* MnGa3O6 (space group P-1), (100) surface, slab: large: the study of adsorption in HSE06+D4 (starting from r2SCAN's structures) OH adsorption energy (HSE06+D4) 1.34 eV
* Ga7AlO12 (space group P-1), (110) surface: the study of adsorption in HSE06+D4 (starting from r2SCAN's structures) OH adsorption energy (HSE06+D4) 2.15 eV
* Sn6SiO8 (space group F-43m), (110) surface: the study of adsorption in HSE06+D4 (starting from r2SCAN's structures) (remark: at this coverage) OH adsorption energy (HSE06+D4) 0.62 eV
* CaGeO3 wollastonite (space group P-1), (100) surface, slab: large: the study of adsorption in HSE06+D4 (starting from r2SCAN's structures) OH adsorption energy (HSE06+D4) 2.11 eV
* kusachiite (Bi2CuO4), (001) surface, slab: large: the study of adsorption in HSE06+D4 (starting from r2SCAN's structures) OH adsorption energy (HSE06+D4) 1.34 eV
* α-Li2Te2O5, (100) surface, slab: large: the study of adsorption in HSE06+D4 (starting from r2SCAN's structures) OH adsorption energy (HSE06+D4) 1.91 eV
* inverse trirutile Cr2WO6 (space group P4_2/mnm), (001) surface, slab: large: the study of adsorption in HSE06+D4 (starting from r2SCAN's structures) OH adsorption energy (HSE06+D4) 0.21 eV
* NiHfW3O12 (space group R-3), (01-12) surface, slab: large: the study of adsorption in HSE06+D4 (starting from r2SCAN's structures) OH adsorption energy (HSE06+D4) 1.36 eV
* clinopyroxene NaInGe2O6, (110) surface, slab: large: the study of adsorption in HSE06+D4 (starting from r2SCAN's structures) OH adsorption energy (HSE06+D4) 1.93 eV
* Fe2Mo3O12 (space group P2_1/c), (001) surface: the study of adsorption in HSE06+D4 (starting from r2SCAN's structures) OH adsorption energy (HSE06+D4) 2.34 eV
* LaMg2Zn4 (space group I4/mmm), (101) surface: the study of adsorption in HSE06+D4 (starting from r2SCAN's structures) OH adsorption energy (HSE06+D4) -1.66 eV, ΔE_ads of Cl (HSE06-D4) -2.33 eV, E_ads(Cl) − E_ads(OH) (HSE06+D4) -0.67 eV
* GaAlO3 (space group Pna2_1), (010) surface: the study of adsorption in HSE06+D4 (starting from r2SCAN's structures) OH adsorption energy (HSE06+D4) 0.22 eV